We ran r²SCAN on Ta4Nb3 [I4/mmm] and found that its volume per atom is 18.0 Å³ per atom. When Zr₂AgIn [Pmmm, #47] is calculated with PET-OMAD-S (machine-learned potential), the incompressibility is 99 GPa. We ran PBEsol on Rb₂CdI₃Cl [Immm, #71] and found that its effective mass of electrons is 0.43 m0. We ran r2SCAN+D3(BJ)-ATM+SOC on In₅P₄Sb [Imm2, #44] and found that its volume per atom is 27.1 Å³ per atom. When PbSe₂ (lead diselenide) [Pa3̄, #205] is calculated with HISS (remark: without LO-TO splitting), the highest optical phonon frequency at Γ is 293 cm-1. When TaRuCu [I4mm, #107] is calculated with r2SCAN+SOC, the electronic density of states near the Fermi level (within about 0.2 eV) is 0.487 states/eV per atom and the average Fermi velocity is 1.808 10⁵ m/s. When Sc₂HfRu₂ [P3̄m1, #164] is calculated with PBEsol, the enthalpy of formation is -0.37 eV atom⁻¹. When In2AlGaS4 [I-42m] is calculated with r2SCAN+SOC, the electronic density of states near the Fermi level (within about 0.2 eV) is 0.036 states/eV per atom. When LuH₂Cl [R3̄m, #166] is calculated with r2SCAN+D3(BJ) (remark: doubtful), the lowest zone-centre optic mode frequency (negative when imaginary) is 53.47 cm-1. When CaF2-type nickel disilicide (+4.5% shear strain between [110] and [001]) is calculated with HISS, the electronic density of states near the Fermi level (within about 0.2 eV) is 0.224 states/eV per atom, the average Fermi velocity is 7.494 10⁵ m/s, the ΔE vs. the undeformed cell is 5.957 meV atom⁻¹ and the shearing stress is 4.239 GPa. We ran PBEsol on SnPbGeTe₃ [Cc, #9] and found that its enthalpy of formation is -0.23 eV atom⁻¹. When NaLaOsH6 [F-43m] is calculated with HSE06, the computed band gap is 3.73 eV.